Calculated properties

CCSD(T)//ωB97X-D3(BJ) predicts that the gas-phase proton-transfer reaction Ta(OH)<sub>2</sub>Cl<sub>3</sub> + H<sub>2</sub>O → Ta(OH)<sub>3</sub>Cl<sub>2</sub> + HCl (remark: the same calculation in ωB97M-V missed its lab check on activation energies; its basis overbinds saddles with such heavy atoms, so the barrier is probably too low) has an enthalpic barrier at 298 K from infinitely separated reactants along the singlet reaction path of -0.4 kJ/mol.

PW6B95-D3(BJ)//ωB97X-D3(BJ) gives the reaction of Ru(cymene)(chd) with CH<sub>3</sub> in the gas phase to form Ru(cyclo[C(C(CH<sub>3</sub>)<sub>2</sub>)CHCHC(CH<sub>3</sub>)CHCH])(chd) + CH<sub>4</sub> (chd: 1,3-cyclohexadiene, cymene: p-cymene) (remark: the same calculation in ωB97M-V missed its lab check on activation energies) a H(TS) − H(separated reactants) at 298 K on the doublet (S = 1/2) surface of 19.3 kJ/mol.

r2SCAN-D4//ωB97X-D3(BJ) predicts that the gas-phase ligand exchange Ni(tmeda)Cl2 + SiH2I2 → Ni(tmeda)ClI + SiH2ClI (tmeda: tetramethylethylenediamine) (remark: not checked against measurements) has an activation enthalpy at 298 K relative to the separated reactants on the triplet surface of 29.0 kJ/mol.

r2SCAN-D4//ωB97X-D3(BJ) predicts that the gas-phase protolysis MoCl4 + H2O2 → Mo(OOH)Cl3 + HCl (remark: the same calculation in ωB97M-V missed its lab check on activation energies; the saddle lies below the separated products) has an activation enthalpy at 298 K relative to the separated reactants on the triplet surface of -13.9 kJ/mol.

ωB97M-V//ωB97X-D3(BJ) gives the gas-phase proton-transfer reaction Ga(CH<sub>3</sub>)<sub>2</sub>F + HF → Ga(CH<sub>3</sub>)F<sub>2</sub> + CH<sub>4</sub> (remark: this method missed its lab check on activation energies) an enthalpic barrier at 298 K from infinitely separated reactants along the singlet reaction path of 26.5 kJ/mol.

PBE0-D3(BJ)//ωB97X-D3(BJ) gives the ligand redistribution SiHBr<sub>3</sub>(g) + AlH<sub>3</sub>(g) → SiH<sub>2</sub>Br<sub>2</sub>(g) + AlH<sub>2</sub>Br(g) (remark: not checked against measurements) an enthalpic barrier at 298 K from infinitely separated reactants along the singlet reaction path of -8.2 kJ/mol.

r2SCAN-D4//ωB97X-D3(BJ) gives the gas-phase protolysis Nb((CH3)3CN)(N(CH3)2)3 + (CH3)3CNH2 → Nb((CH3)3CNH)((CH3)3CN)(N(CH3)2)2 + HN(CH3)2 (remark: the same calculation in ωB97M-V missed its lab check on activation energies) an enthalpic barrier at 298 K from infinitely separated reactants along the singlet reaction path of 8.9 kJ/mol.

ωB97M-V//ωB97X-D3(BJ) predicts that the abstraction Ta(CH<sub>3</sub>)<sub>3</sub>Cl<sub>2</sub>(g) + GeH<sub>3</sub>(g) → Ta(CH<sub>3</sub>)<sub>3</sub>Cl(g) + GeH<sub>3</sub>Cl(g) (remark: this method missed its lab check on activation energies; a structure keeps a stray imaginary mode; strong spin-orbit coupling is left out) has a H(TS) − H(separated reactants) at 298 K on the doublet (S = 1/2) surface of 16.2 kJ/mol.

PBE0-D3(BJ)//ωB97X-D3(BJ) gives the gas-phase ligand exchange Al(CH3CH(CH3)O)(CH3)2 + GeH4 → AlH(CH3)2 + GeH3OCH(CH3)2 (remark: not checked against measurements; the saddle lies below the separated products) an enthalpic barrier at 298 K from infinitely separated reactants along the singlet reaction path of 35.6 kJ/mol.

ωB97M-V//ωB97X-D3(BJ) gives the gas-phase protolysis Hf(CH3O)3I + HI → Hf(CH3O)2I2 + CH3OH (remark: this method missed its lab check on activation energies) an enthalpic barrier at 298 K from infinitely separated reactants along the singlet reaction path of 0.1 kJ/mol.

ωB97M-V//ωB97X-D3(BJ) gives the gas-phase protolysis MoCp2Cl2 + CH3OH → Mo(CH3O)CpCl2 + CpH (remark: this method missed its lab check on activation energies) an activation enthalpy at 298 K relative to the separated reactants on the triplet surface of 101.3 kJ/mol.

CCSD(T)//ωB97X-D3(BJ) gives the gas-phase proton-transfer reaction MoF<sub>6</sub> + CH<sub>3</sub>SH → Mo(CH<sub>3</sub>S)F<sub>5</sub> + HF (remark: the same calculation in ωB97M-V missed its lab check on activation energies; its basis overbinds saddles with such heavy atoms, so the barrier is probably too low) an enthalpic barrier at 298 K from infinitely separated reactants along the singlet reaction path of 60.2 kJ/mol.

PW6B95-D3(BJ)//ωB97X-D3(BJ) predicts that the ligand redistribution InF<sub>3</sub>(g) + GeH<sub>4</sub>(g) → InHF<sub>2</sub>(g) + GeH<sub>3</sub>F(g) (remark: not checked against measurements) has an enthalpic barrier at 298 K from infinitely separated reactants along the singlet reaction path of 7.0 kJ/mol.

r2SCAN-D4//ωB97X-D3(BJ) predicts that SiBr<sub>4</sub> + SiH<sub>2</sub>Cl<sub>2</sub> → SiHCl<sub>2</sub>SiBr<sub>3</sub> + HBr (silylation, gas phase) (remark: not checked against measurements) has an enthalpic barrier at 298 K from infinitely separated reactants along the singlet reaction path of 236.6 kJ/mol.

PBE0-D3(BJ)//ωB97X-D3(BJ) gives the gas-phase protolysis Pt(MeCp)(CH3)3 + CH3SH → Pt(CH3S)(MeCp)(CH3)2 + CH4 (remark: the same calculation in ωB97M-V missed its lab check on activation energies) an enthalpic barrier at 298 K from infinitely separated reactants along the singlet reaction path of 111.2 kJ/mol.

r2SCAN-D4//ωB97X-D3(BJ) predicts that the ligand redistribution GeH<sub>2</sub>(CH<sub>3</sub>)<sub>2</sub>(g) + Al(CH<sub>3</sub>)<sub>3</sub>(g) → GeH(CH<sub>3</sub>)<sub>3</sub>(g) + AlH(CH<sub>3</sub>)<sub>2</sub>(g) (remark: not checked against measurements) has an enthalpic barrier at 298 K from infinitely separated reactants along the singlet reaction path of 80.7 kJ/mol.